* amorphous InGaZnO$_4$ (a-InGaZnO$_4$), Zn atom (bonded to 4 O; 2.99 Å from the defect) at interstitial H (charge +1; as a hydroxyl; nearest metals Zn at 2.4 Å, Zn at 2.5 Å, Zn at 2.5 Å, In at 2.7 Å and Ga at 2.9 Å): LAK on r2SCAN geometries (remark: such values missed their lab check; a learned potential made the glass) quadrupole coupling C_Q of ⁶⁷Zn 25.5 MHz